Calculated properties

At the r2SCAN+rVV10 level, the reaction MoCl5 → MoCl4* + Cl* (opening one of the surface's Si-O bonds) on a-SiO2 surface terminated by 4.1 Si-CH3 nm⁻² (1.45 nm² surface unit cell) (remark: this method missed its lab check on barriers; may include the release of crowding strain; one patch of a glass that a learned potential made; the slab may have a lower form) shows an activation barrier relative to the adsorbed state of 1.78 eV and a ΔETS (vs. separated reactants) of 1.26 eV.
According to r2SCAN+rVV10, the reaction Al(CH3)2* → AlCH3* + CH3* (decomposition of an adsorbed fragment; the group's CH3 moves to a surface Si atom that is three or more bonds from its site, and its Al atom bonds to a surface Si atom that is two bonds from its site) at the two atoms of one dimer (Si-Al(CH3)2 and Si-CH3) on otherwise clean silicon (001)-(2×1) surface (surface cell area 2.36 nm²) (remark: this method missed its lab check on barriers; a state with two lone dangling bonds may have a lower, spin-polarized form; the surface rearranged as it relaxed) has an activation energy from the start of the reaction path of 0.39 eV, a reverse activation barrier Ea(rev) of 1.48 eV and an energetic span δE, max(Ej − Ei) with state j after state i of 0.39 eV.